DFT results

Formula, Symmetry, Case, Method, Remark, Result
Cd2RaAs2, "P-3m1, no. 164", -, PET-MAD-S 1.6 (machine-learned potential), without LO-TO splitting, maximum zone-center phonon frequency (no LO-TO splitting) 154 cm-1
Nb3Ti3GeSi2, -, "(10-10)-oriented slab, ~12 Å thick, indexed on the ordered crystal's axes", r²SCAN, -, workfunction 4.2 eV
beta-gallium telluride, -, "beryllium dopant on a gallium site, substituted fraction x = 1/16", LDA, -, ΔE_sub 0.5 eV
Zn8Pd4Y, "C2/m, no. 12", "neutral zinc antisite on the palladium site, vs. pure elements, 26 atoms/cell", HSE, doubtful: it includes the strain energy of another functional's geometry, formation energy 1.1 eV
ordered HgGeP1.5As0.5, "C2, no. 5", -, HSE, -, computed band gap Eg 0.6 eV
Zn2Cs2STe2, "C2/m, no. 12", "(110)-oriented surface, 12.4 Å thin film", HISS+SOC, -, computed band gap Eg 3.1 eV
Ni2AgIn2, -, "(0001) film, about 10 Å thick (on the ordered crystal's own axes)", optPBE-vdW, -, DOS within ~0.2 eV of EF 0.574 states/eV per atom
ULiN2, "I4_1/amd, no. 141", "(001)-oriented surface, 13.8 Å thin film", mBEEF, doubtful: it includes the strain energy of another functional's geometry, surface energy γ 0.7 J/m2
ZnTi2N MAX phase, -, "cobalt dopant on a zinc site, substituted fraction x = 1/8", PET-OMat-S (machine-learned potential), -, ΔE_sub 0.6 eV
SnHg2Sr3Ge, "C2/c, no. 15", -, PET-MAD-S 1.6 (machine-learned potential), -, average volume per atom 31 Å3/atom
V5Ru6Zn, Cmmm, "(010) surface, 18.9 Å film", PET-MAD-S 1.6 (machine-learned potential), -, surface energy γ 2.7 J/m2
Pd6Zn2B, -, "(111) film, about 9 Å thick (on the ordered crystal's own axes), with Pt for the outermost Pd", HSE12s, doubtful, DOS within ~0.2 eV of EF 0.276 states/eV per atom
CuAu2Ta, "P4/mmm, no. 123", -, GGA-PBEsol, -, bulk elastic modulus 191 GPa
Chevrel-phase Mo3Se4, -, "silver dopant on a molybdenum site, substituted fraction x = 1/12", r²SCAN, -, a-axis length 9.789 Å; c-axis lattice parameter 11.18 Å; average of the 9 shortest interatomic distances from the doping site 2.778 Å
AuNiPdTi, -, "(100)-oriented slab, around 8 Å in thickness", GGA-PBEsol, -, DOS within ~0.2 eV of EF 0.933 states/eV per atom
SnHf4S10, "C2/m, no. 12", -, PET-OMAD-S+D3(BJ) (machine-learned potential), -, modulus of rigidity (Hill average) 30.44 GPa; Hill-averaged Young's modulus 75.11 GPa; Hill-averaged Poisson ratio 0.234
Sn2PdCa, "Cmcm, no. 63", -, r²SCAN, -, average volume per atom 23 Å3/atom
PtAg8, I4/mmm, "Li substituting for Ag (next to 10 Ag and 2 Pt), 1 in 24", HSE12s, -, DOS within ~0.4 eV of EF 0.188 states/eV per atom
GaZnAg, "I4mm, no. 107", "(110)-oriented surface, 12.2 Å thin film", r2SCAN+rVV10, -, surface energy γ 0.7 J/m2
Ge3SiC, Cm, "Al substituting for Si (next to 1 C), 7.14% Al", r²SCAN, -, DOS within ~0.4 eV of EF 0.058 states/eV per atom
Fe2Co2Al7, C2/m, "(100) surface, 8.9 Å film", MVS, -, DOS within ~0.2 eV of EF 0.463 states/eV per atom; highest spin moment of any atom 3.175 Bohr magnetons
ordered Sr0.5Ca0.5Ag, "P4/mmm, no. 123", -, r2SCAN+D3(BJ)-ATM, -, formation energy -0.3 eV per atom
W11NbTa4, "P-4m2, no. 115", "neutral tungsten vacancy (site 3 of 7), vs. pure elements, 32 atoms/cell", r²SCAN, -, formation energy 5.0 eV
Zn4CdMgS6, "P3m1, no. 156", "neutral sulfur vacancy (site 4 of 6), 36-atom supercell", HSE, -, mean outward displacement of first-shell atoms from the defect site -0.170 Å; largest host-atom relaxation distance 0.533 Å
Ca3LaNi8, R3m, "neutral Ca vacancy (next to 4 Ca and 12 Ni), 36-atom cell", GGA-PBEsol, -, DOS within ~0.4 eV of EF 0.804 states/eV per atom
MnTl2SiSe4, "I-42m, no. 121", "(100)-oriented surface, 4.0 Å thin film", r2SCAN+rVV10, not the ground state, highest spin moment of any atom 4.475 Bohr magnetons
Cu2SiSe3, "Cmc2_1, no. 36", "(100)-oriented surface, 11.5 Å thin film", HSE, -, computed Eg^dir 2.167 eV
Pb8Se5Te3, C2/m, "As substituting for Te (site 1 of 2), 1 in 9", GGA-PBEsol, -, ΔE_sub 1.3 eV
ordered MnP0.5As0.5, "Pmn2_1, no. 31", "neutral phosphorus antisite on the manganese site (site 2 of 2), 32-atom supercell", BEEF-vdW, -, DOS within ~0.4 eV of EF 0.607 states/eV per atom; spin polarisation in the vicinity of the Fermi level -37.82 %; net spin magnetic moment per cell 18.02 Bohr magnetons; highest spin moment of any atom 2.073 Bohr magnetons
SnAlTiPbO6, "Pm, no. 6", -, GGA-PBEsol, -, formation energy -2.2 eV per atom
Zn4Y3Mg, "R-3m, no. 166", "neutral yttrium antisite on the zinc site (14-fold site), vs. pure elements, 32 atoms/cell", PET-MAD-S 1.6 (machine-learned potential), -, formation energy 1.8 eV
BiPd4As3, "Imm2, no. 44", "(010)-oriented surface, 12.0 Å thin film", optB88-vdW, doubtful: it includes the strain energy of another functional's geometry, surface energy γ 1.1 J/m2